Computed values

compound, symmetry, system, functional, D(E) averaged from about 0.4 eV below to about 0.4 eV above E_F [states/eV per atom]
ordered Sn₀.₅Ge₂.₅C, "Cm, No. 8", "N on the C site (N(C)) (next to 2 Ge and 2 Sn), site fraction 1/8", HSE06 hybrid DFT, 0.121